Calculated properties

## CoO6PtSr3 (C2/c, monoclinic)
r2SCAN+U results
Co-site V_zz: -5.84 ×10²¹ V/m²
η_Q(Co): 0.01
Co NQCC (absolute value): 59.3 MHz
highest-frequency Co NQR line: 12.7 MHz